DFT results

When orthorhombic Mo2FeTlO8 in Pnma is calculated with r²SCAN+U+rVV10, the largest atomic moment is 4.02 μB, the magnetisation is 0.00 T and the lead of parallel spins over the best other order is -3 meV per magnetic atom.

When SrI2-type calcium chloride is calculated with DD-RSH-CAM, the computed excess of the least direct gap over the band gap by DD-RSH-CAM is 0.00 eV.